We ran DFT-r2SCAN on an O atom (bonded to 3 In; 2.96 Å from the defect) at an O vacancy holding one H (charge -1; as H on metal; the missing O was bonded to 1 In and 2 Zn; nearest metals In at 1.7 Å, Zn at 1.8 Å, Zn at 1.9 Å, Zn at 2.5 Å and Zn at 3.2 Å) in amorphous InGaZnO4 of low density (5.24 g/cm³) (remark: such values missed their lab check; a learned potential made the glass; metals trap two of the electrons, and in HSE06 such forms are almost never as stable as charge +1) and found that its ¹⁷O quadrupole coupling constant (C_Q) is 4.97 MHz and its EFG tensor asymmetry is 0.80.